## HSi2O3Cl (R3)
optB86b-vdW results
V/N: 17.2 Å³ per atom